DFT results

With RPBE, we obtain for grain-boundary diffusion of Th in the fcc Ir Σ5 (001) twist boundary (remark: the same calculation in r2SCAN missed its lab check) an energy of the substitutional Th above the most stable state of Th there of 1.21 eV and an energy of the pair of substitutional Th and a vacancy on Ir sites above the most stable state of Th there of 0.00 eV.